crystal	symmetry	functional	remark	formation energy [eV per atom]
Ni2SnSeS2	C2/m, #12	r²SCAN-L	doubtful: it includes the strain energy of another functional's geometry	-0.39
Y2Fe3Al	R-3m	DFT (PBEsol)	-	-0.20
Sn3PdNi3	Cm, #8	DFT-LDA	doubtful: it includes the strain energy of another functional's geometry	-0.25
SnIn3Sc3Se8	R-3m, #166	MACE-MPA-0 (machine-learned potential)	-	-1.02
In2CuAg3	Amm2, #38	SevenNet-l3i5 (machine-learned potential)	-	-0.01
TaNbCN	R-3m	AM05	doubtful: it includes the strain energy of another functional's geometry	-1.00
C16H8F2N2Se2	P2_1/c, #14	HSE06+D3(BJ)	doubtful: it includes the strain energy of another functional's geometry	-0.06
Ti4InSiC2	P-6m2	DFT (r2SCAN)	-	-0.86
Bi4Te2S	R-3m	vdW-DF3-opt2	-	-0.23
RhNi4	I4/mmm	r²SCAN+rVV10	-	0.03
C12H12Cl4AgN2	P-1, #2	rVV10	doubtful: a missing or small moment may come from starting with too little spin, or none	-0.25
Ga4PAsBiSb	Pm, #6	vdW-DF3-opt2	doubtful: it includes the strain energy of another functional's geometry	-0.12
PtIrFe6Ti8	I4/mmm, #139	DFT (PBEsol)	-	-0.55
SnZnAg2Se3Te	Cm, #8	N12	-	-0.26
Sb2Ga3P4As	R3m, #160	DFT (PBEsol)	-	-0.06
FeMn3Hf2	R-3m, #166	OFR2	doubtful: it includes the strain energy of another functional's geometry	-0.28
Ag4CoAl5	P4/mmm	rMS-RPBEl	doubtful: it includes the strain energy of another functional's geometry	-0.19
LiPtNiGa	F-43m	DFT-LDA	-	-0.58
Hf4Si2GeZn	P-6m2, #187	DFT (r2SCAN)	-	-0.37
Ca4AsSe2Cl	I4/mmm, #139	DFT-LDA	-	-2.09
Sb8SeS5Te6	Pm, #6	r²SCAN+D3(BJ)	-	-0.23
Pb6Se5Te	P-3m1, #164	hybrid DFT (HSE06)	doubtful: it includes the strain energy of another functional's geometry	-0.58
Co5Cu3	R-3m	DFT (PBEsol)	-	0.15
CaCdTi4O8	Amm2	r²SCAN+D3(BJ)	-	-2.97